Calculated properties

MoSTe in R3m, sheet, 2 layers by PBE+D3(BJ) -> cleavage energy E_cl 0.8 J m⁻²
Ba2ZrTiO6 in Fm-3m by rigid-ion Morse (force field) -> bulk modulus K 170 GPa
ordered Si0.5Ge0.5 in P1, neutral interstitial Ge (Ge_i), supercell of 32 atoms, under silicon-rich conditions by PET-OMAD-S (machine-learned potential) -> E_form 3.3 eV
InAlNSb in R3m, (11-20) surface plane, 3.8 Å thick layer by LDA -> surface energy per unit area 0.4 J m⁻²
CdI2-type tin diselenide, sheet, 4 monolayers by MS2 -> E_vac − E_VBM 6.1 eV
ordered Ge1.5Si1.5N4 in C2 by HSE06 -> calculated largest E_g near the Fermi energy 4.295 eV, calculated highest occupied to lowest unoccupied eigenvalue gap 4.295 eV
TaCoSb in F-43m, neutral Ta vacancy, 24-atom cell by PBEsol (remark: doubtful) -> electronic density of states near the Fermi level (within about 0.4 eV) 0.552 states/eV per atom
PtCu3Al6 in P3m1, neutral Al-on-Cu antisite (site 2 of 3), 30-atom cell by r2SCAN -> electronic density of states near the Fermi level (within about 0.4 eV) 0.248 states/eV per atom
BaAg2SnSe4 in I222, (010) surface plane, 3.9 Å thick layer by PBE -> calculated lowest direct band-gap energy E_dir 1.857 eV
Si4Ge3C in P-43m by PBEsol -> V/N 18 A^3/atom
TiTaAl6 in Cmmm, neutral Al vacancy defect (Vac_Al) (site 1 of 3), vs. pure elements, 32 atoms/cell by PET-OMAD-S (machine-learned potential) -> E_form 2.0 eV
Cd3In in Immm by PET-OMAD-S (machine-learned potential) (remark: without LO-TO splitting) -> highest optical phonon frequency at Γ 117 1/cm